With r2SCAN meta-GGA, we obtain for an O atom (bonded to 3 In; to 4 In without the defect; 2.74 Å from the defect) at an O vacancy holding two H (charge 0; as two H on metals; the missing O was bonded to 4 In; nearest metals In at 2.1 Å, In at 2.1 Å, In at 2.3 Å, In at 2.5 Å and In at 3.5 Å) in amorphous In-Zn oxide (In:Zn = 1:1) (remark: not checked against measurements; a learned potential made the glass; includes a lasting rearrangement of the glass; with the core hole its sign may differ) an initial-state O 1s binding-energy shift (relative to its element's mean in the defect-free film) of -0.18 eV and an initial-state O 1s binding-energy shift (relative to the same atom without the defect) of 0.07 eV.
Calculations on the reaction H* + H* → H2(g) (recombinative desorption) with one atom from each of two neighbouring top atoms that aren't dimerised (GeH-H and SnH-H) on H-covered Ge(001)-2×1 (2.56 nm² cell) with HSE06-D3(BJ)//r2SCAN+rVV10 (remark: r2SCAN+rVV10 missed its lab check on barriers; a lower path may exist) yield an activation barrier of 1.67 eV and a reverse barrier (from the adsorbed products) of 1.96 eV.
Calculations on one Mo atom on free-standing pristine monolayer 1H-WSe2, at 6% biaxial tension (at the transition state for passing through) with r2SCAN+rVV10 yield a deformation energy of the sheet of 0.97 eV.
With r2SCAN-D4//ωB97X-D3(BJ), we obtain for the gas-phase dissociative ionization e⁻ + SiH3(NsBu2) → SiH2(NsBu2) + H⁺ + 2 e⁻ (remark: not checked against measurements) a thermochemical threshold energy at 0 K of 17.16 eV.